Calculated properties

compound & symmetry & system & theory & remark & result \\
\hline
PtPdNi$_2$Ge$_4$ (platinum palladium nickel germanide) & Pm & shear strain of +4.5% between the [100] and [010] directions & DFT (LDA) & - & mean distance to the nearest neighbour 2.357 Å; shortest distance from Ge to its first shell of neighbours 2.303 Å; longest distance from Ge to its first shell of neighbours 2.808 Å \\
SnSi2Ge3 & P3m1 & +1% biaxial strain in the (0001) plane, other dimensions held & DFT-r2SCAN & - & mean distance to the nearest neighbour 2.443 Å; shortest distance from Si to its first shell of neighbours 2.391 Å; longest distance from Si to its first shell of neighbours 2.480 Å \\
SiGe & P-3m1 & under uniaxial strain of -4.5% in the [0001] direction, other dimensions fixed & DFT-PBEsol & - & mean distance to the nearest neighbour 2.345 Å; shortest distance from Ge to its first shell of neighbours 2.360 Å; longest distance from Ge to its first shell of neighbours 2.391 Å \\
SrBiTe$_2$F & - & ultrathin sheet & DFT-PBEsol & - & mean distance to the nearest neighbour 2.764 Å; height between the outermost atoms 12.79 Å; lattice constant a 4.287 Å; mean distance from the Te site to its first shell of neighbours 3.057 Å \\
MgNi2Zn & Fm-3m & on the lattice of MgNi2Sn & DFT-PBEsol & - & mean distance to the nearest neighbour 2.638 Å; mean distance from the Zn site to its 8 nearest neighbours 2.638 Å \\
MgZn$_3$O$_4$ (magnesium zinc oxide) & Amm2 & under uniaxial strain of +2.25% in the [001] direction, other dimensions fixed & DFT-PBE & - & mean distance to the nearest neighbour 1.985 Å; shortest distance from O to its first shell of neighbours 1.980 Å; longest distance from O to its first shell of neighbours 2.063 Å \\
LiCuVO$_4$ (lithium copper vanadium oxide) & Imma & -4.5% equibiaxial strain in (010), other strain components zero & DFT-PBEsol & - & mean distance to the nearest neighbour 1.783 Å; shortest distance from O to its first shell of neighbours 1.672 Å; longest distance from O to its first shell of neighbours 2.018 Å \\
Al$_4$TeSe$_2$S & P3 & +2% equibiaxial strain in (0001), other strain components zero & PBE+D3(BJ) & - & mean distance to the nearest neighbour 2.452 Å; shortest distance from S to its first shell of neighbours 2.313 Å; longest distance from S to its first shell of neighbours 2.359 Å \\
Ag$_3$Cu$_3$Sn$_2$ intermetallic & Pmm2 & +1.5% equibiaxial strain in (100), other strain components zero & DFT (LDA) & - & mean distance to the nearest neighbour 2.715 Å; shortest distance from Cu to its first shell of neighbours 2.653 Å; longest distance from Cu to its first shell of neighbours 3.147 Å \\
NaLiP$_2$Se$_4$ & Cm & in the NaLiAs$_2$Se$_4$ lattice & DFT-PBEsol & - & mean distance to the nearest neighbour 2.369 Å; mean distance from the P site to its first shell of neighbours 2.454 Å \\
GeSiO$_4$ & Imm2 & - & DFT-PBEsol & doubtful & mean distance to the nearest neighbour 1.640 Å \\
MgSn$_5$O$_6$ (magnesium tin oxide) & P3m1 & in the MgZn$_5$O$_6$ lattice & DFT-PBE & - & mean distance to the nearest neighbour 2.015 Å; mean distance from the Sn site to its 4 nearest neighbours 2.124 Å \\
In$_4$N$_3$F$_3$ & C2 & in the Sc$_4$N$_3$F$_3$ lattice & DFT-PBEsol & - & mean distance to the nearest neighbour 2.084 Å; mean distance from the In site to its first shell of neighbours 2.152 Å \\
TiCu intermetallic & Amm2 & under uniaxial strain of -3% in the [100] direction, other dimensions fixed & DFT-r2SCAN & - & mean distance to the nearest neighbour 2.591 Å; shortest distance from Cu to its first shell of neighbours 2.503 Å; longest distance from Cu to its first shell of neighbours 2.856 Å \\
WMo$_3$O$_{12}$ (tungsten molybdenum oxide) & Pm & +2.4% equibiaxial strain in (001), other strain components zero & rVV10 & - & mean distance to the nearest neighbour 1.790 Å; shortest distance from Mo to its first shell of neighbours 1.690 Å; longest distance from Mo to its first shell of neighbours 2.260 Å \\
SnZnS$_2$ (tin zinc sulfide) & Pm & under uniaxial strain of +2% in the [100] direction, other dimensions fixed & rVV10 & - & mean distance to the nearest neighbour 2.397 Å; shortest distance from Sn to its first shell of neighbours 2.678 Å; longest distance from Sn to its first shell of neighbours 2.698 Å \\
Ga$_2$AsBi & R3m & in the Ga$_2$AsSb lattice & DFT-PBE & - & mean distance to the nearest neighbour 2.525 Å; mean distance from the Bi site to its 4 nearest neighbours 2.678 Å \\
NiCo$_2$Si$_2$ (nickel cobalt silicide) & P3m1 & in the NiCo$_2$Ge$_2$ lattice & DFT (LDA) & - & mean distance to the nearest neighbour 2.308 Å; mean distance from the Si site to its first shell of neighbours 2.449 Å \\
Ge$_2$Si & I-4m2 & +2% equibiaxial strain in (001), other strain components zero & DFT-r2SCAN & - & mean distance to the nearest neighbour 2.444 Å; shortest distance from Ge to its first shell of neighbours 2.437 Å; longest distance from Ge to its first shell of neighbours 2.475 Å \\
YScGaN$_3$ (yttrium scandium gallium nitride) & P3m1 & in the YScInN$_3$ lattice & DFT-PBEsol & - & mean distance to the nearest neighbour 2.303 Å; mean distance from the Ga site to its 6 nearest neighbours 2.271 Å \\
ScGaN$_2$ (scandium gallium nitride) & C2/m & in the ScInN$_2$ lattice & DFT-PBE & - & mean distance to the nearest neighbour 2.211 Å; mean distance from the Ga site to its 6 nearest neighbours 2.288 Å \\
hexagonal La2O3 & P-3m1 & +1% biaxial strain in the (0001) plane, other dimensions held & DFT-PBE & - & mean distance to the nearest neighbour 2.463 Å; shortest distance from La to its first shell of neighbours 2.388 Å; longest distance from La to its first shell of neighbours 2.762 Å \\
NbTa$_5$IrPt intermetallic & Pmm2 & +2% equibiaxial strain in (100), other strain components zero & DFT-r2SCAN & - & mean distance to the nearest neighbour 2.674 Å; shortest distance from Ta to its first shell of neighbours 2.577 Å; longest distance from Ta to its first shell of neighbours 3.216 Å \\
CoCu2Al & P4/mmm & on the lattice of RuCu2Al & DFT-PBE & - & mean distance to the nearest neighbour 2.560 Å; mean distance from the Co site to its 14 nearest neighbours 2.727 Å \\
scheelite-type SrMoO$_4$ & I4$_1$/a & under uniaxial strain of +3% in the [001] direction, other dimensions fixed & DFT-PBE & - & mean distance to the nearest neighbour 1.933 Å; shortest distance from Mo to its first shell of neighbours 1.788 Å; longest distance from Mo to its first shell of neighbours 1.788 Å \\
La$_4$B$_2$N$_5$ & C2/m & under uniaxial strain of +1.6% in the [100] direction, other dimensions fixed & DFT-PBEsol & - & mean distance to the nearest neighbour 1.954 Å; shortest distance from La to its first shell of neighbours 2.449 Å; longest distance from La to its first shell of neighbours 3.013 Å \\
Ti$_3$Se$_5$S & - & ultrathin sheet, in-plane strain: +1.5%, biaxial & DFT-PBE & - & mean distance to the nearest neighbour 2.511 Å; height between the outermost atoms 3.078 Å; shortest distance from Ti to its first shell of neighbours 2.428 Å; longest distance from Ti to its first shell of neighbours 2.592 Å \\
TaPb2CeO6 & R3 & - & DFT-PBE & - & mean distance to the nearest neighbour 2.140 Å; lattice constant a 6.101 Å; lattice constant c 15.27 Å \\
C & Fd-3m & under uniaxial strain of -1.5% in the [110] direction, other dimensions fixed & DFT-r2SCAN & - & mean distance to the nearest neighbour 1.527 Å; shortest distance from C to its first shell of neighbours 1.527 Å; longest distance from C to its first shell of neighbours 1.541 Å \\
TiCrC$_2$ (titanium chromium carbide) & R-3m & +1.6% equibiaxial strain in (11-20), other strain components zero & DFT-PBEsol & - & mean distance to the nearest neighbour 2.073 Å; shortest distance from C to its first shell of neighbours 2.053 Å; longest distance from C to its first shell of neighbours 2.145 Å \\
Sr$_2$ScNbO$_6$ (strontium scandium niobium oxide) & I4/m & under uniaxial strain of +3% in the [100] direction, other dimensions fixed & DFT-r2SCAN & - & mean distance to the nearest neighbour 2.136 Å; shortest distance from Sr to its first shell of neighbours 2.640 Å; longest distance from Sr to its first shell of neighbours 2.923 Å \\
VMoS$_4$ (vanadium molybdenum sulfide) & P-6m2 & in the TaMoS$_4$ lattice & PBE+D3(BJ) & - & mean distance to the nearest neighbour 2.396 Å; mean distance from the V site to its 6 nearest neighbours 2.374 Å \\